Calculated properties

crystal & symmetry & case & functional & remark & result \\
\hline
CdTe$_{5}$Zn$_{4}$ & No. 82 & temperature: 300 & Boltzmann equation in the hybrid HSE06 & - & HSE06 lattice thermal conductivity κ$_{lat}$ at 300 K, averaged over x, y and z 8.58 W/m-K; HSE06-BTE phonon thermal conductivity at 300 K, minimised over all directions 8.37 W/m-K; lattice thermal conductivity anisotropy ratio κ$_{max}$/κ$_{min}$ at 300 K (BTE, HSE06) 1.04; average phonon broadening relative to mode frequency at 300 K from the BTE with the HSE06 hybrid functional 1.05 %; proportion of lattice thermal conductivity due to interband phonon tunnelling at 300 K (Boltzmann transport, HSE06) 1.27 % \\
GeMoO$_{4}$ & No. 65 & temperature: 300 & Boltzmann equation in the hybrid HSE06 & without scattering by spins & HSE06 lattice thermal conductivity κ$_{lat}$ at 300 K, averaged over x, y and z 19.4 W/m-K; HSE06-BTE phonon thermal conductivity at 300 K, minimised over all directions 15.59 W/m-K; lattice thermal conductivity anisotropy ratio κ$_{max}$/κ$_{min}$ at 300 K (BTE, HSE06) 1.53 \\